Simulation summary

Compound & Symmetry & Case & Method & Result \\
\hline
Ni$_{3}$P$_{4}$PdTi$_{3}$ & Pm & - & r²SCAN & ρ$_{calc}$ 6.087 g cm⁻³; ⟨d$_{NN}$⟩ 2.309 Å; a 6.090 Å; unit-cell edge length b 3.596 Å; unit-cell edge length c 6.852 Å; angle between the a and c axes of the conventional cell 91.04 deg \\
Sc2Pd5Au5 & C2/m & Cu substituting for Au (next to 4 Au, 6 Pd and 2 Sc), 1 in 15 & r²SCAN & a 12.26 Å; unit-cell edge length b 3.949 Å; unit-cell edge length c 9.081 Å; average distance from the dopant site to its 12 nearest neighbors 2.821 Å; volume change per atom -0.866 % \\